r2SCAN+rVV10//rev-vdW-DF2 gives Sc(MeCp)3 adsorbed on Sc/Si-terminated ScSi(010) (axes c < a < b) (remark: the same calculation in rev-vdW-DF2 missed its lab check; an adsorbed state has a lower form, perhaps behind a barrier) a binding energy to the surface (negative if bound) of -2.04 eV and an E<sub>form</sub> (ref. Sc(s), CH<sub>4</sub>(g), H<sub>2</sub>(g)) of 16.38 eV.

r2SCAN predicts that an O atom (bonded to 2 Ga and 1 Zn; 3.20 Å from the defect) at an O vacancy (charge 0; the missing O was bonded to 3 Ga; nearest metals Ga at 1.4 Å, Ga at 2.2 Å, Ga at 2.8 Å, Zn at 3.3 Å and Ga at 3.3 Å) in gallium zinc oxide (amorphous, 2 Ga per 1 Zn) (remark: such values missed their lab check; a learned potential made the glass; the sign means little, as η is near 1) has a ¹⁷O C_Q of 5.44 MHz and an asymmetry η<sub>Q</sub> of the quadrupole coupling tensor of 0.92.

RPBE on rescaled rev-vdW-DF2 geometries gives Rh in place of one Ta atom 3.3 Å below the Si-terminated TaSi2(10-12) surface (remark: the same calculation in rev-vdW-DF2 missed its lab check on pure metals) a Rh_Ta defect formation energy with chemical potentials from solid Rh and solid Ta of 0.46 eV and a segregation energy relative to the equivalent site 4.2 Å below the surface (negative if this site is favored) of -0.39 eV.

LDA predicts that perovskite-type BaTiO<sub>3</sub> in which bismuth replaces 2 of the barium atoms and scandium replaces 2 of the titanium atoms in 8 formula units (single SQS realization, stress-free, space group Cm, pseudocubic a ≤ b ≤ c, single-domain, 0 K, fixed-strain (clamped) response) (remark: the same calculation in r2SCAN+rVV10 missed its lab check; the field probably drives it into or near another form; the cell is polar, so this may be a frozen ferroelectric's response) has a ΔD/(ε<sub>0</sub> ΔE) along b between E = ±1 MV/cm of 112, a P<sub>ind</sub> along b (E = 1 MV/cm, stiffer sense) of 8.84 μC cm⁻², an energy stored per unit volume in a 1 MV/cm field along the stiffer of the ±b directions of 5.08 J/cm³, an induced polarization ΔP at E = 1 MV/cm in the more polarizable sense of b of 10.81 μC cm⁻² and an ESD at 1 MV/cm along b (softer bias polarity) of 5.87 J/cm³.

RPBE ΔSCF on r2SCAN+rVV10 geometries predicts that a C atom (in C8H22N2Si; bonded to N and 3 C; C-N 1.48 Å, C-C 1.53 Å) of reacted SiH2(NHtBu)2 (turned into C8H23N2Si (with H from the slab, on Ru)) on Ru(0001) with 1 ML of H in fcc sites (surface coverage 0.63 nm⁻²) (remark: its lab check passed, but had no case like this; other products may be lower; the hole is probably overscreened in this small cell; a charge-transfer final state, so the main line may lie higher) has a C 1s core-level binding energy relative to E<sub>F</sub> (calibrated against one experimental peak) of 286.62 eV.

HSE06 on r2SCAN geometries gives an O atom (bonded to 1 Ga and 3 Zn; 2.76 Å from the defect) at an O vacancy (charge 0; the missing O was bonded to 2 Ga and 1 Zn; nearest metals Ga at 1.0 Å, Ga at 2.0 Å, Zn at 2.4 Å, Zn at 3.1 Å and Zn at 3.6 Å) in amorphous mixed oxide of indium, gallium and zinc in the atomic proportions 1:3:6 (remark: such values missed their lab check; a learned potential made the glass; the sign means little, as η is near 1) a ¹⁷O C_Q of -1.36 MHz.

r2SCAN predicts that barium-doped Hf<sub>0.75</sub>Zr<sub>0.25</sub>O<sub>2</sub> in the polar Pca2_1 phase, Ba on 6.25% of cation sites with compensating V_O on 3.12% of O sites (zero pressure, one Hf<sub>23</sub>Zr<sub>7</sub>Ba<sub>2</sub>O<sub>62</sub> SQS) (remark: not checked against measurements) has an average high-frequency dielectric constant ε<sub>∞</sub> of 4.72.

r2SCAN gives a N<sub>i</sub>-Cl<sub>C</sub> pair in 4H-SiC (space group P6<sub>3</sub>mc, #186) (charge-state-specific ground-state geometry) (remark: not checked against measurements) a relaxation volume of the defect with charge 0 of 16.9 Å^3, a dE_f/dε for biaxial strain in the (001) plane, tension positive, q = 0 of -124 meV/% and a dE_f/dε (uniaxial stress ∥ [100], tensile ε > 0, q = 0) of -49 meV/%.

rev-vdW-DF2 gives the band of the Mo-O stretch of O bonded to Mo and Si (mixed with the Si-O stretch of O bonded to Mo and Si; one mode per cell) at the reacting site before the step O-MoCl4* + AlMe3 → O-MoMeCl3* + AlMe2Cl (earlier: MoCl5 binds at O-H and loses Cl as HCl) on α-cristobalite SiO2(101) with 4.9 single silanols per nm² (1.6 nm² cell) (remark: such values missed their lab check in r2SCAN+rVV10) an ω<sub>harm</sub> of 921 cm^-1.

PBE0-D3(BJ) on r2SCAN+rVV10 geometries predicts that the reaction Si-H + HBr → Si-Br + H2 of one molecule with one Si-H bond in Si-rich hydrogenated amorphous silicon nitride (a-SiN:H, 13 at.% H, Si<sub>52</sub>N<sub>56</sub>H<sub>16</sub> supercell) (minimum encountered when sampling such bonds) (remark: barely checked against measurements; the glass is a bond-switching model; probably about 0.2 eV too low, to judge by coupled cluster on molecules; the molecule may have easier ways to react) has an E<sub>TS</sub> (vs. free gas + empty glass) of -0.09 eV.

r2SCAN predicts that the 11 non-hydroxyl O atoms (those within 4 Å of the defect) at interstitial H (charge -1; as a hydroxyl; nearest metals Ga at 2.5 Å, Zn at 2.6 Å, Zn at 2.7 Å, Ga at 2.7 Å and Ga at 3.6 Å) in gallium zinc oxide (amorphous, 1 Ga per 1 Zn) (remark: not checked against measurements; a learned potential made the glass; metals trap two of the electrons; includes a lasting rearrangement of the glass; without the cell's charged background, about 0.2 eV higher per unit of positive charge) has a mean O 1s binding energy shift in the initial-state approximation, relative to the same atoms without the defect of 0.12 eV.

RPBE//rev-vdW-DF2 gives the reaction SiH3CH3* → SiH2CH3* + H* on Si-terminated Mo3Si(110) precovered with 8.9 Si per nm² (1.35 nm² cell) (remark: the barrier may be too low, as DFT didn't follow the whole path; the reactant is unbound in this method, so this means little) an activation energy (E<sub>a</sub>) relative to the adsorbed reactant state of 0.65 eV.